First-principles data

α-As2Te3 (C2/m), interstitial Cl; r²SCAN+rVV10 (remark: this charge state isn't settled); Cl–Te nearest-neighbour bond length for charge +1: 2.48 Å; Cl–Te nearest-neighbour bond length for charge -1: 2.98 Å